[ωB97X-D3(BJ)] gaseous Ga(SiMe3)Cl2⁻, doublet, anion of: dichloro(trimethylsilyl)gallium: Hirshfeld charge on the Ga atom = 0.02 e, Hirshfeld charge on the trimethylsilyl ligand = -0.23 e, Hirshfeld charge on each Cl atom = -0.40 e, Hirshfeld spin population on the Ga atom = 0.67, Hirshfeld spin population on the trimethylsilyl ligand = 0.19, Hirshfeld spin population on each Cl atom = 0.07
[ωB97X-D3(BJ)] gaseous GaHMeCl⁻, doublet, anion of: chlorohydrido(methyl)gallium: Hirshfeld charge on the Ga atom = -0.02 e, Hirshfeld charge on the lone H on the central Ga = -0.21 e, Hirshfeld charge on the methyl ligand = -0.32 e, Hirshfeld charge on the Cl atom = -0.45 e, Hirshfeld spin population on the Ga atom = 0.75, Hirshfeld spin population on the lone H on the central Ga = 0.08
[ωB97X-D3(BJ)] gaseous GaF, name: gallium monofluoride: Hirshfeld charge on the Ga atom = 0.35 e, Hirshfeld charge on the F atom = -0.35 e
[ωB97X-D3(BJ)] gaseous GaH2(OH2), name: aquadihydridogallium: Hirshfeld charge on the Ga atom = 0.11 e, Hirshfeld charge on each lone H on the central Ga = -0.15 e, Hirshfeld charge on the aqua ligand = 0.20 e, Hirshfeld spin population on the Ga atom = 0.80, Hirshfeld spin population on each lone H on the central Ga = 0.09, Hirshfeld spin population on the aqua ligand = 0.03
[ωB97X-D3(BJ)] gaseous GaMe3(NH3), name: amminetrimethylgallium: Hirshfeld charge on the Ga atom = 0.40 e, Hirshfeld charge on each methyl ligand = -0.22 e, Hirshfeld charge on the ammine ligand = 0.28 e
[ωB97X-D3(BJ)] gaseous GaHMe2, name: hydridodimethylgallium: Hirshfeld charge on the Ga atom = 0.48 e, Hirshfeld charge on the lone H on the central Ga = -0.14 e, Hirshfeld charge on each methyl ligand = -0.17 e
[ωB97X-D3(BJ)] gaseous Ga(NMe2)2⁺, singlet, cation of: bis(dimethylamido)gallium: Hirshfeld charge on the Ga atom = 0.79 e, Hirshfeld charge on each dimethylamido ligand = 0.10 e
[ωB97X-D3(BJ)] gaseous GaMeI⁺, singlet, cation of: iodo(methyl)gallium: Hirshfeld charge on the Ga atom = 0.73 e, Hirshfeld charge on the methyl ligand = 0.10 e, Hirshfeld charge on the I atom = 0.17 e
[ωB97X-D3(BJ)] gaseous GaMeCl⁺, singlet, cation of: chloro(methyl)gallium: Hirshfeld charge on the Ga atom = 0.86 e, Hirshfeld charge on the methyl ligand = 0.14 e, Hirshfeld charge on the Cl atom = 0.00 e
[ωB97X-D3(BJ)] gaseous GaO(OH)⁺, doublet, cation of: hydroxooxogallium: Hirshfeld charge on the Ga atom = 1.11 e, Hirshfeld charge on the lone O on the central Ga = -0.08 e, Hirshfeld charge on the hydroxo ligand = -0.03 e, Hirshfeld spin population on the Ga atom = 0.05, Hirshfeld spin population on the lone O on the central Ga = 0.95, Hirshfeld spin population on the hydroxo ligand = 0.00
[ωB97X-D3(BJ)] gaseous GaMe3(SMe2)⁻, doublet, in loosely held pieces, anion of: (dimethyl sulfide)trimethylgallium: Hirshfeld charge on the Ga atom = 0.34 e, Hirshfeld spin population on the Ga atom = 0.00